Computed values

With hybrid DFT (HSE06), we obtain for the F–Li complex (F_{N}–Li_{Ga}) in hexagonal GaN (charge +1, spin 1/2, about Cs symmetry, nucleus: N with 4 Ga at 1.94 to 1.95 Å, 3.0 Å from the atom with the most spin) a principal ¹⁴N hyperfine value (smallest in size) of 0.73 MHz, a principal ¹⁴N hyperfine value (middle in size) of 0.77 MHz, a principal ¹⁴N hyperfine value (largest in size) of 9.07 MHz and a core-polarization part of the isotropic ¹⁴N hyperfine coupling of -2.69 MHz. Calculations on the F–P complex (F_{O}–P_{Si}) in sinoite (Si2N2O) (charge +1, spin 1/2, about C1 symmetry, nucleus: N with 1 P at 1.64 Å and 2 Si at 1.76 to 1.77 Å, 1.64 Å from the atom with the most spin) with hybrid DFT (HSE06) yield a principal ¹⁴N hyperfine value (smallest in size) of 9.55 MHz, a principal ¹⁴N hyperfine value (middle in size) of 9.88 MHz, a principal ¹⁴N hyperfine value (largest in size) of 26.7 MHz and a core-polarization part of the isotropic ¹⁴N hyperfine coupling of -5.17 MHz. Calculations on a substitutional vanadium impurity at the B site in c-BN (charge +1, spin 1/2, about D2d symmetry, nucleus: N with 3 B at 1.55 to 1.57 Å and 1 V at 1.79 Å, 1.79 Å from the atom with the most spin, mean of 4 alike) with hybrid DFT (HSE06) yield a principal ¹⁴N hyperfine value (smallest in size) of -2.20 MHz, a principal ¹⁴N hyperfine value (middle in size) of -4.90 MHz, a principal ¹⁴N hyperfine value (largest in size) of -5.73 MHz and a core-polarization part of the isotropic ¹⁴N hyperfine coupling of 1.04 MHz. Calculations on Ge on Zr's site next to N on O's site in monoclinic ZrO2 (P21/c) (charge 0, spin 1/2, on the O site with 3 Zr at a mean 2.09 Å, about C1 symmetry, nucleus: N with 1 Ge at 1.93 Å and 2 Zr at 2.25 to 2.28 Å, part of the defect and with the most spin) with hybrid DFT (HSE06) (remark: this charge is never the stable one) yield a principal ¹⁴N hyperfine value (smallest in size) of -13.9 MHz, a principal ¹⁴N hyperfine value (middle in size) of -14.2 MHz, a principal ¹⁴N hyperfine value (largest in size) of 103 MHz and a core-polarization part of the isotropic ¹⁴N hyperfine coupling of -39.9 MHz.